GGA-PBEsol gives a monoclinic Ti2SiGe(100) slab [C2/m] (d_slab = 6.5 Å) a vacuum work function of 3.71 eV. When Co (fcc, Fm-3m) is measured, the work function is 5 eV. LDA predicts that the (111) surface of Co [Fm-3m] (12.0 Å film) has a vacuum work function of 4.94 eV.